DFT results

Calculations on AlTaS4 (Cmmm) (-1% uniaxial strain along [100]) with MACE-MPA-0 (machine-learned potential) yield a mean atomic volume of 20 Å³ per atom.
Calculations on a sheet of antimony tritelluride with HSE06@PBE yield a calculated energy gap of 1.0 eV.
With GGA-PBE, we obtain for FeMnPtNi (P2/m) (remark: not the ground state; doubtful) an E_form of -0.1 eV per atom.
Calculations on Mo₄SSe₇ (Pm) (+0.75% isotropic strain within the (001) plane) with HSE06@PBE yield a calculated energy gap of 1.2 eV.